First-principles data

According to PBEsol, HfTiN2 in P-6m2 (-1% biaxial strain in the (10-10) plane) (remark: doubtful) has an E$_{strained}$ − E$_{unstrained}$ of 4.330 meV per atom.

At the PET-MAD-S 1.6 (machine-learned potential) level, GeNi$_{3}$PtSi$_{3}$ in Pm (+4.5% (010) biaxial strain, out-of-plane dimension fixed) shows an E$_{strained}$ − E$_{unstrained}$ of 53.11 meV per atom and a mean in-plane stress σ$_{∥}$ (positive = tensile) of 13.28 GPa.

According to PBE, GeO$_{6}$Si$_{2}$ in C222 (uniaxially strained by +2% along [010]) has an E$_{strained}$ − E$_{unstrained}$ of 1.490 meV per atom and a uniaxial stress (tension positive) of 1.641 GPa.

According to r2SCAN, Na$_{2}$O$_{5}$Si$_{2}$ in P4/mmm (-1% equibiaxial strain in (100)) has an E$_{strained}$ − E$_{unstrained}$ of 0.133 meV per atom and a mean in-plane stress σ$_{∥}$ (positive = tensile) of -0.484 GPa.